Computed values

formula	space group	theory	volume [Å³ per atom]
AgCu₂Ta	P4/mmm, no. 123	DFT-LDA	13.9